{"formula": "In2O3 (indium(III) oxide)", "sg": "C2/m, monoclinic", "case": "(001) surface plane, 6.6 Å film", "lab value": "In2O3 (Ia-3): electron affinity = 4.45 eV", "xc": "r2SCAN", "electron affinity [eV]": 5.4}
{"formula": "YTlSeTe(11-20)", "sg": "P-6m2, hexagonal", "case": "4.2 Å film", "xc": "HSEsol", "electron affinity [eV]": 3.0}
{"formula": "RbSb(100)", "sg": "P2_12_12_1, orthorhombic", "case": "10.8 Å film", "xc": "r2SCAN", "electron affinity [eV]": 2.9}
{"formula": "2H-BaNiO3", "sg": "P63/mmc", "case": "(11-20) surface, 11.2 Å film", "xc": "HSE06", "electron affinity [eV]": 3.4}
{"formula": "YAgS2(11-20)", "sg": "P3m1, trigonal", "case": "8.0 Å film", "xc": "HISS", "electron affinity [eV]": 2.3}
{"formula": "ZrTiS2Se2", "sg": "P2/m", "case": "sheet, 2 layers", "xc": "HSE06+D3(BJ)", "remark": "doubtful: this k-mesh is coarse for a metal", "electron affinity [eV]": 5.5}
{"formula": "Sr2CuGaO3S(100)", "sg": "P4/nmm, tetragonal", "case": "5.8 Å film", "xc": "r2SCAN", "electron affinity [eV]": 3.0}
{"formula": "BaMg2Zn2Ge2(11-20)", "sg": "R-3m, rhombohedral", "case": "4.5 Å film", "xc": "HSE06", "remark": "doubtful: this k-mesh is coarse for a metal", "electron affinity [eV]": 3.1}
{"formula": "Cu2ZnSiS3Se(010)", "sg": "Cm, monoclinic", "case": "14.8 Å film", "xc": "r2SCAN", "electron affinity [eV]": 3.9}
{"formula": "Cd4ZnSe5(11-20)", "sg": "R3m, rhombohedral", "case": "4.2 Å film", "xc": "LDA", "electron affinity [eV]": 3.9}
{"formula": "CaSb", "sg": "R3m", "case": "(11-20) surface, 7.2 Å film", "xc": "r2SCAN", "electron affinity [eV]": 3.8}
{"formula": "BaPdS2", "sg": "Cmcm", "case": "(110) surface, 11.3 Å film", "xc": "AM05", "electron affinity [eV]": 2.5}
{"formula": "Rb2VCl3F(100)", "sg": "Immm, orthorhombic", "case": "10.5 Å film", "xc": "BEEF-vdW", "remark": "not the ground state", "electron affinity [eV]": 2.4}
{"formula": "Cu2CrSe4", "sg": "P-42m, tetragonal", "case": "two-dimensional crystal, 2 layers", "xc": "HSE06", "electron affinity [eV]": 4.5}
{"formula": "perovskite SrIrO3(001)", "case": "11.0 Å film", "xc": "r2SCAN", "electron affinity [eV]": 5.0}
{"formula": "Pb2OF2(100)", "sg": "P4_2/nmc, tetragonal", "case": "16.3 Å film", "xc": "r2SCAN+rVV10", "electron affinity [eV]": 3.1}